DFT results

| compound | system | method | remark | energy change on moving La from the middle of the film to the given site (negative if favorable) [eV per La] |
|---|---|---|---|---|
| freestanding (111)-oriented HfO₂ thin film 6 cation layers thick, cut from the ferroelectric orthorhombic Pca2_1 phase | polar axis c, 1 OH⁻ on the positive face and 1 H⁺ on the negative face, with 2 La for Hf and 1 O vacancy per 45 Å² cell, dopants in the outermost cation layer at the positive face | PBEsol on r2SCAN+rVV10 geometries | the same calculation in r2SCAN+rVV10 missed its lab check | -1.390 |